Calculated properties

formula  space group  theory  result
CaAuBr4  P21/c  r2SCAN+rVV10  hole density of states mass 5.7 m_e; effective density of valence states at 300 K 3.5e+20 per cm³; distance to the next valence band of its spin 0.00 eV
RbPCl4  C2/m  r2SCAN+rVV10  hole density of states mass 4.5 m_e; effective density of valence states at 300 K 2.4e+20 per cm³; distance to the next valence band 0.10 eV
GdSeCl  Pmmn  r2SCAN+rVV10  hole density of states mass 2.2 m_e; effective density of valence states at 300 K 8.4e+19 per cm³; distance to the next valence band of its spin 0.00 eV
KAs2F7  P21/c  r2SCAN+rVV10  hole density of states mass 12 m_e; effective density of valence states at 300 K 1e+21 per cm³; distance to the next valence band 0.00 eV
BaZnSn2F8  P-1  r2SCAN+rVV10  hole density of states mass 4.2 m_e; effective density of valence states at 300 K 2.2e+20 per cm³; distance to the next valence band 0.94 eV
LaAgBr4  C2/m  r2SCAN+rVV10  hole density of states mass 2.0 m_e; effective density of valence states at 300 K 7e+19 per cm³; distance to the next valence band 0.32 eV
Ba2(C2O4)2·7H2O  C2/c  r2SCAN+rVV10  hole density of states mass 13 m_e; effective density of valence states at 300 K 1.2e+21 per cm³; distance to the next valence band 0.00 eV
MgAsS3  C2/m  r2SCAN+rVV10  hole density of states mass 4.5 m_e; effective density of valence states at 300 K 2.4e+20 per cm³; distance to the next valence band 0.02 eV
C16H16N2O10Zn  P1  r2SCAN+rVV10  hole density of states mass 13 m_e; effective density of valence states at 300 K 1.2e+21 per cm³; distance to the next valence band 0.01 eV
Cu3Mn(PO4)4  Pm  HSE06  hole density of states mass 3.2 m_e; effective density of valence states at 300 K 1.5e+20 per cm³
ScSAt  Pmmn  r2SCAN+rVV10  hole density of states mass 0.56 m_e; effective density of valence states at 300 K 1.1e+19 per cm³; distance to the next valence band 0.48 eV
LiBiBr4  C2/m  r2SCAN+rVV10  hole density of states mass 2.7 m_e; effective density of valence states at 300 K 1.1e+20 per cm³; distance to the next valence band 0.10 eV
C5H8O5Zn  P21/c  r2SCAN+rVV10  hole density of states mass 12 m_e; effective density of valence states at 300 K 1e+21 per cm³; distance to the next valence band 0.00 eV
brownmillerite Ca2MnGaO5  Ima2  HSE06  hole density of states mass 1.0 m_e; effective density of valence states at 300 K 2.6e+19 per cm³
GdCl3  Cmcm  r2SCAN+rVV10  hole density of states mass 1.6 m_e; effective density of valence states at 300 K 5.3e+19 per cm³; distance to the next valence band of its spin 0.14 eV; distance to the valence top of the other spin 0.01 eV
PtTiS4  P2/m  r2SCAN+rVV10  hole density of states mass 1.4 m_e; effective density of valence states at 300 K 4.1e+19 per cm³; distance to the next valence band 0.09 eV
Co2(TeO3)Cl2  P21/m  r2SCAN+U+rVV10  hole density of states mass 4.3 m_e; effective density of valence states at 300 K 2.2e+20 per cm³; distance to the next valence band of its spin 0.02 eV
TlAu3O6  C2/m  r2SCAN+rVV10  hole density of states mass 1.3 m_e; effective density of valence states at 300 K 3.7e+19 per cm³; distance to the next valence band 0.27 eV
KY2CuBr8  P-1  r2SCAN+rVV10  hole density of states mass 8.7 m_e; effective density of valence states at 300 K 6.4e+20 per cm³; distance to the next valence band 0.27 eV
GaIrS3  P21/m  r2SCAN+rVV10  hole density of states mass 1.4 m_e; effective density of valence states at 300 K 4.2e+19 per cm³; distance to the next valence band 0.47 eV
ErI3  C2/m  r2SCAN+rVV10  hole density of states mass 2.1 m_e; effective density of valence states at 300 K 7.7e+19 per cm³; distance to the next valence band 0.00 eV
Ga2CrS4  P-1  r2SCAN+rVV10  hole density of states mass 5.1 m_e; effective density of valence states at 300 K 2.9e+20 per cm³; distance to the next valence band of its spin 1.23 eV
Mn2Sb3O6Cl  P2/c  r2SCAN+U+rVV10  hole density of states mass 4.1 m_e; effective density of valence states at 300 K 2.1e+20 per cm³; distance to the next valence band of its spin 0.04 eV
C14H10Br2Cu2N4  P21/c  r2SCAN+rVV10  hole density of states mass 12 m_e; effective density of valence states at 300 K 1e+21 per cm³; distance to the next valence band 0.00 eV
CuInF6  C2/m  r2SCAN+rVV10  hole density of states mass 14 m_e; effective density of valence states at 300 K 1.3e+21 per cm³; distance to the next valence band of its spin 0.00 eV
Pb2IrBr8  P-1  r2SCAN+rVV10  hole density of states mass 6.2 m_e; effective density of valence states at 300 K 3.9e+20 per cm³; distance to the next valence band of its spin 0.00 eV
C6H10CdCl4N2  P21/c  r2SCAN+rVV10  hole density of states mass 1.4 m_e; effective density of valence states at 300 K 4.2e+19 per cm³; distance to the next valence band 0.13 eV
BiSF  Pnma  r2SCAN+rVV10  hole density of states mass 3.4 m_e; effective density of valence states at 300 K 1.6e+20 per cm³; distance to the next valence band 0.00 eV
gamma-PdCl2  -  r2SCAN+rVV10  hole density of states mass 1.7 m_e; effective density of valence states at 300 K 5.4e+19 per cm³; distance to the next valence band 0.50 eV
VPS4  C2/m  r2SCAN+rVV10  hole density of states mass 9.0 m_e; effective density of valence states at 300 K 6.8e+20 per cm³; distance to the next valence band of its spin 0.00 eV
VSe3  P21/m  r2SCAN+rVV10  hole density of states mass 2.6 m_e; effective density of valence states at 300 K 1.1e+20 per cm³; distance to the next valence band of its spin 0.07 eV
VCl2F  C2/m  r2SCAN+U+rVV10  hole density of states mass 10 m_e; effective density of valence states at 300 K 7.9e+20 per cm³; distance to the next valence band of its spin 0.01 eV